| formula | symmetry | case | theory | remark | result |
|---|---|---|---|---|---|
| MnCo3Ga4 | P4/mmm | (110) facet, t_film = 3.9 Å | HSEsol | doubtful | work function 4.26 eV |
| NaMn3O6 | C2/m | (010) facet, t_film = 4.2 Å | r²SCAN+rVV10 | - | electron affinity 5.32 eV |
| YScAgCu | P4mm | (110) facet, t_film = 4.8 Å | vdW-DF-cx | - | density of states within about 0.2 eV of the Fermi level 1.122 states/eV per atom |
| CaPdAuAg | I-4m2 | - | hybrid DFT (HSE06) | - | computed band gap 0.00 eV |
| ordered In0.5GaAl0.5O3 | C2/c | (100) facet, t_film = 9.3 Å | DFT (PBEsol) | - | surface energy 1.05 J/m² |
| Mn2CoAl | F-43m | Zr at the Mn position (next to 4 Co and 4 Mn), 1/16 substitution | DFT (PBEsol) | doubtful | net spin moment of the cell 13.09 μB; largest spin moment on one atom 2.493 μB |
| CuIrIn4 | P4/mmm | - | DFT (PBEsol) | - | volume 20.8 Å³ per atom |
| RuPtAl2 | P4/mmm | - | DFT (r2SCAN) | - | lattice constant a 4.180 Å; lattice constant c 3.114 Å |
| Ga4AlN2P3 | R3m | (11-20) facet, t_film = 7.2 Å | DFT (r2SCAN) | - | surface energy 0.56 J/m² |
| rock-salt CrN | Fm-3m | (001) surface, 4.1 Å film | DFT (r2SCAN) | not the ground state | spin polarisation near the Fermi level 97.34 % |
| MnAu2Al | P63/mmc | neutral Au-on-Al antisite, 32-atom cell, from the pure elements | hybrid DFT (HSE06) | doubtful: it includes the strain energy of another functional's geometry | formation energy 1.25 eV |
| TaPd3 | Pmmn | (100) facet, t_film = 9.1 Å | DFT (PBEsol) | - | surface energy 2.08 J/m² |
| ordered In0.6Ga0.4As0.4Sb0.6 | I-4m2 | - | DFT (r2SCAN) | - | lattice constant a 4.389 Å; lattice constant c 31.09 Å; density 5.541 g/cm³; mean distance to the nearest neighbour 2.657 Å; shortest distance between two atoms 2.553 Å |
| ordered Sn0.4Si0.2Ge0.4 | C2/m | (010) facet, t_film = 5.7 Å | WC | - | work function 4.23 eV |
| PtCu3 | C2/m | - | DFT (PBEsol) | - | density of states within about 0.4 eV of the Fermi level 0.333 states/eV per atom |
| La2Ir4NiGe3 | P-4m2 | Pt at the Ir position (site 2 of 3), 1/12 substitution | BEEF-vdW | doubtful: it includes the strain energy of another functional's geometry | substitution energy -0.18 eV |